Simulation summary

Q: What does DFT (PBEsol) give for Zr2GaB (R-3m)?
A: The elastic modulus C13 is 90.77 GPa, the elastic modulus C33 is 136.0 GPa, the elastic modulus C44 is 83.45 GPa, the ν (Hill average) is 0.280, the polycrystalline longitudinal sound velocity is 5.566 km/s and the transverse elastic wave velocity in the polycrystal is 3.075 km/s.

Q: What does r2SCAN meta-GGA give for tetragonal Cd₃HgS₃Se (P4/mmm) (remark: doubtful: two programs disagree under PBEsol)?
A: The extinction coefficient at 589 nm is 0.285.

Task: estimate the HSE06 hybrid DFT result for rhombohedral Hf₂In₂C (R3̄m) (-1.5% biaxial strain parallel to (0001)).
Answer: density of electronic states g(E) within roughly 0.2 eV on either side of the Fermi level 0.298 states/eV per atom, energy difference ΔE with respect to the unstrained lattice 7.429 meV atom⁻¹ and average in-plane normal stress (+ tensile, − compressive) -4.165 GPa

Task: estimate the HSE06 hybrid DFT result for Nb4ZrFe5 (P4/mmm) (at 6 GPa) (remark: doubtful).
Answer: average volume per atom 15 Å³ per atom